Calculations on Cu2Al3(11-20) surface (P-3m1, trigonal) (8.2 Å thick film) with LDA yield a theoretical electronic band gap of 0.0 eV.
Calculations on a neutral indium-site vacancy (6-fold site) in SnGeIn4Se8 (R3m, rhombohedral) (28-atom host supercell) with HSE06 yield a density of states within about 0.4 eV of the Fermi energy of 0.165 states/eV per atom.
With PBEsol+D3, we obtain for a 2D form of GaAlS3 (Cmc21, orthorhombic) (1-layer-thick film) a reciprocal of the direction-averaged inverse hole effective mass of 2.646 m0.
Calculations on LaY5Al4(110) surface (P4/mmm, tetragonal) (10.0 Å thick film) with BEEF-vdW yield a work function φ of 3.5 eV.
With r2SCAN, we obtain for a neutral oxygen-site vacancy in portlandite CaH2O2 (45-atom supercell, referenced to the pure elements) (remark: doubtful: it includes the strain energy of another functional's geometry) a formation enthalpy of 4.2 eV.
With PBEsol, we obtain for a neutral Ba vacancy (9-fold site) in Ba2MgP2 (Cmc21) (30-atom cell, from the pure elements) (remark: doubtful) a formation enthalpy of 4.8 eV.
With PBEsol, we obtain for substitutional phosphorus on the oxygen site (site 4 of 4) in K6CuSi2O8 (P-1, triclinic) (sublattice concentration 1/16) (remark: doubtful: two programs disagree under PBEsol) a cell spin magnetic moment of 1 Bohr magnetons.
With r2SCAN+SOC, we obtain for SrAuIn(100) surface (Pnma, orthorhombic) (15.3 Å thick film) a work function φ of 3.8 eV.
Calculations on the (010) surface of Mg2Cd2S3Se (Cm) (4.1 Å film) with LDA (remark: doubtful: it includes the strain energy of another functional's geometry) yield a γ_surf of 0.5 J m-2.
Calculations on substitutional scandium on the tantalum site in Ta2VRh (P42/mmc, tetragonal) (sublattice concentration 1/16) with HSE06 yield a substitution energy of 0.4 eV.
With LDA, we obtain for a neutral bismuth-site vacancy (7-fold site) in graţianite (MnBi2S4) (28-atom supercell, referenced to the pure elements) (remark: not the ground state; doubtful: it includes the strain energy of another functional's geometry) a formation enthalpy of 1.7 eV.
Calculations on SbAsP6 (R3, rhombohedral) with r2SCAN+D3(BJ) (remark: doubtful: it includes the strain energy of another functional's geometry) yield a formation energy of 0.1 eV per atom.
With OFR2, we obtain for neutral helium at an interstitial site in PdAg2GaF6 (P-1, triclinic) (30-atom host supercell) (remark: doubtful: the average over energy may be far from the value at the Fermi level itself, and can even change the other way) a density of states within about 0.4 eV of the Fermi energy of 0.274 states/eV per atom.
Calculations on a neutral zinc-site vacancy in YIrZn4 (F-43m, cubic) (24-atom supercell, referenced to the pure elements) with rev-vdW-DF2 (remark: doubtful: it includes the strain energy of another functional's geometry) yield a formation enthalpy of 1.3 eV.
With HSE06, we obtain for substitutional rhenium on the tantalum site in CsB2TaO6 (Pmn21, orthorhombic) (sublattice concentration 1/4) (remark: doubtful: the run may have ended in a false, metastable or unconverged electronic or spin state) a theoretical largest gap near EF of 1.772 eV and a theoretical energy gap between occupied and unoccupied states of 0.000 eV.
With HSE06, we obtain for Mg2Zn2Al(100) surface (P4/mbm, tetragonal) (9.9 Å thick film) a density of states within about 0.2 eV of the Fermi energy of 0.351 states/eV per atom.
With vdW-DF-C09, we obtain for SrAgAl2Si(010) surface (Imm2, orthorhombic) (8.8 Å thick film) (remark: doubtful: it includes the strain energy of another functional's geometry) a γ_surf of 1.2 J m-2.
With r2SCAN, we obtain for V4MnAl (P4/mmm, tetragonal) an a-axis length of 2.972 Å and a lattice parameter c of 8.847 Å.
With HSE06, we obtain for a neutral Ru vacancy (next to 8 Ti) in Ti2Ru3Ga (P4/mmm) (24-atom cell, from the pure elements) (remark: doubtful: it includes the strain energy of another functional's geometry) a formation enthalpy of 3.9 eV.
Calculations on NiCo3 (Pm-3m) with OFR2 yield a density of states within about 0.4 eV of the Fermi energy of 0.967 states/eV per atom, a spin polarisation near the Fermi level of -67.65 % and a maximum atom-resolved spin moment of 1.702 Bohr magnetons.
With LDA, we obtain for Na substituting for Ge in GeBi2Te4 (R-3m) (1 in 4) a theoretical largest gap near EF of 0.677 eV and a theoretical energy gap between occupied and unoccupied states of 0.000 eV. When undoped GeBi2Te4 (R-3m) is measured, the band gap is 0.2 eV (0 K).
Calculations on CoNi4Cu3(11-20) surface (P3m1, trigonal) (3.7 Å thick film) with HSE06 yield a work function φ of 4.2 eV.
With r2SCAN, we obtain for a neutral indium-site vacancy (site 3 of 3) in In5S7 (C2/m, monoclinic) (36-atom host supercell) a mean radial shift ⟨Δr⟩ of the defect's first neighbours (negative if inward) of 0.118 Å and a maximum host-atom displacement of 0.350 Å.
With HISS, we obtain for EuAgSeF(101) surface (P4/nmm, tetragonal) (11.1 Å thick film) an ionization potential (IP) of 5.2 eV.